Computed values

| formula | case | functional | result |
|---|---|---|---|
| layered hexagonal (held flat) GaN with Cr on 4.17% of the cation sites | stress-free, one quasi-random Ga46Cr2N48 cell | r2SCAN+rVV10 | average Bader charge per Ga atom 1.71 e; average Bader charge per Cr atom 1.62 e; average Bader charge per N atom -1.70 e |
| wurtzite GaN with Sr on 4.17% of the cation sites and Zr on 4.17% of the cation sites | stress-free, one quasi-random Ga44Sr2Zr2N48 cell | r2SCAN+rVV10 | average Bader charge per Ga atom 1.66 e; average Bader charge per Zr atom 2.31 e |